Computed values

With r2SCAN meta-GGA, we obtain for HfV2H4 (I41/a) (-1% biaxial strain in the (001) plane) a density of states within about 0.4 eV of the Fermi energy of 0.429 states/eV per atom, an elastic strain energy of 1.350 meV/atom and a direction-averaged in-plane stress σip (positive for tension) of -2.479 GPa.
Calculations on Mg2HgIn2Ga (Pm) with r2SCAN meta-GGA yield a density of states within about 0.4 eV of the Fermi energy of 0.358 states/eV per atom.
With revTPSS, we obtain for Ta4WTiC6 (C2/m) (+1.2% biaxial strain in the (100) plane) a density of states within about 0.4 eV of the Fermi energy of 0.332 states/eV per atom.
Calculations on lithium manganese niobium oxide (Li₂MnNbO₄) (Imma) (+1.5% biaxial strain in the (010) plane, other dimensions held) with DFT (PBE) yield a density of states within about 0.4 eV of the Fermi energy of 0.192 states/eV per atom, a spin polarisation of the electronic states near the Fermi level of -42.31 %, a largest local magnetic moment (spin contribution) of 3.984 μB, an elastic strain energy of 3.214 meV/atom and a direction-averaged in-plane stress σip (positive for tension) of 3.369 GPa.
Calculations on hafnium niobium aluminum carbide (Hf₃Nb₃Al₂C₄) (P3m1) (at 8 GPa) with r2SCAN+rVV10 yield a density of states within about 0.4 eV of the Fermi energy of 0.293 states/eV per atom.
Calculations on lithium strontium indium antimonide (LiSr₂InSb₂) (Pmn2₁) with DFT (PBE) (remark: doubtful) yield a density of states within about 0.4 eV of the Fermi energy of 0.306 states/eV per atom.
With DFT (PBE), we obtain for lead ruthenium oxide (PbRu₃O₈) (C2/m) (-2% uniaxial strain along [001]) a density of states within about 0.4 eV of the Fermi energy of 0.620 states/eV per atom, an elastic strain energy of 1.335 meV/atom and a longitudinal stress in uniaxial tension (+) or compression (−) of -1.847 GPa.
Calculations on AgLiSb2Br12 (R-3m) (at 5 GPa) with DFT (PBEsol) (remark: doubtful) yield a density of states within about 0.4 eV of the Fermi energy of 0.334 states/eV per atom.
Calculations on manganese cadmium oxide (Mn₃Cd₃O₈) (C2/m) with DFT-LDA (remark: doubtful) yield a density of states within about 0.4 eV of the Fermi energy of 0.232 states/eV per atom and a spin polarisation of the electronic states near the Fermi level of 28.89 %.
With DFT (PBE), we obtain for tungsten tin sulfide (WSn₃S₈) (R-3m) a density of states within about 0.4 eV of the Fermi energy of 0.395 states/eV per atom.
Calculations on tantalum cobalt sulfide (Ta₉Co₂S₆) (P-62m) with DFT (PBE) yield a density of states within about 0.4 eV of the Fermi energy of 0.515 states/eV per atom.
With DFT (PBE), we obtain for hafnium zirconium titanium nitride (HfZrTi₂N₄) (Fmmm) a density of states within about 0.4 eV of the Fermi energy of 0.427 states/eV per atom and a configurational energy (I-4m2 ordering taken as zero) of 7.510 meV/atom.
Calculations on ordered NiGe₀.₃₇₅Si₀.₆₂₅ (Cm) (-2.4% uniaxial strain along [010]) with DFT (PBEsol) yield a density of states within about 0.4 eV of the Fermi energy of 0.294 states/eV per atom, an elastic strain energy of 2.480 meV/atom and a longitudinal stress in uniaxial tension (+) or compression (−) of -1.906 GPa.
With PBE+D3(BJ), we obtain for W3ZrSe8 (Pmm2) (+1% uniaxial strain along [001], other dimensions held) a density of states within about 0.4 eV of the Fermi energy of 0.312 states/eV per atom, an elastic strain energy of 0.981 meV/atom and a longitudinal stress in uniaxial tension (+) or compression (−) of 1.667 GPa.
Calculations on Hf3NbO8 (P-4m2) with optB88-vdW (remark: doubtful) yield a density of states within about 0.4 eV of the Fermi energy of 0.260 states/eV per atom.
With vdW-DF-C09, we obtain for La11Ni4In9 (Cmmm) a density of states within about 0.4 eV of the Fermi energy of 0.727 states/eV per atom.